First-principles data

The reaction [C2H4S2]H* + Ru(EtCp)2 → [C2H4S2]Ru(EtCp)* + EtCpH (Ru(EtCp)2 = bis(ethylcyclopentadienyl)ruthenium) at a full inhibitor layer of 1,2-ethanedithiol (bound by ethanedithiol → C2H5S2* + ½ H2; 3.2 per nm²) on pristine Ru(0001) (A = 1.57 nm² per cell) was studied in r2SCAN+rVV10, where its transition-state Bader charge of the reacting S atom equals -0.20 e, its transition-state Bader charge of the reacting H atom equals 0.17 e, its transition-state Bader charge of the reacting Ru atom equals 0.67 e and its transition-state Bader charge of the reacting C atom equals -0.13 e.